HISS run on S_O near the a-HfO2/monolayer WS2 interface, 6.0 Å into the amorphous HfO2 from interface 1, at a site bonded to 3 Hf (remark: one site in one model; shallow levels aren't counted) finished: energetically favoured charge state with the Fermi level at the valence-band maximum of single-layer WS2 = 2 e, most stable charge state for E_F at the CBM of single-layer WS2 = 0.00 e